Computed values

rev-vdW-DF2 run on SiHF2* → SiF2* + H* on the Si-terminated tetragonal WSi2(112) surface finished: Si-H bond length in the transition state (breaking bond) = 1.69 Å, magnitude of the imaginary vibrational wavenumber at the saddle point, slab kept rigid = 87 1/cm, net Bader charge of the adsorbate at the transition state = -0.34 e, ZPE difference between transition state and initial state = -0.07 eV
rev-vdW-DF2 run on elementary step SiH3CH2CHCH2* → SiH2CH2CHCH2* + H* at the Co/Si-terminated (100) surface of CoSi (remark: the barrier may be too low, as DFT didn't follow the whole path; it probably has a faster way to split) finished: Si-H bond length in the transition state (breaking bond) = 2.70 Å, magnitude of the imaginary vibrational wavenumber at the saddle point, slab kept rigid = 300 1/cm, net Bader charge of the adsorbate at the transition state = -0.40 e, ZPE difference between transition state and initial state = -0.09 eV
rev-vdW-DF2 run on surface reaction SiHN(CH3)2(a) → SiN(CH3)2(a) + H(a) on the Si termination of hexagonal MoSi2(10-11) finished: Si-H bond length in the transition state (breaking bond) = 1.92 Å, magnitude of the imaginary vibrational wavenumber at the saddle point, slab kept rigid = 695 1/cm, net Bader charge of the adsorbate at the transition state = -0.72 e, ZPE difference between transition state and initial state = -0.10 eV
rev-vdW-DF2 run on elementary step SiH2Cl* → SiHCl* + H* at the Co/Si-terminated (110) surface of CoSi2 finished: Si-H bond length in the transition state (breaking bond) = 2.24 Å, magnitude of the imaginary vibrational wavenumber at the saddle point, slab kept rigid = 447 1/cm, net Bader charge of the adsorbate at the transition state = -0.02 e, ZPE difference between transition state and initial state = -0.06 eV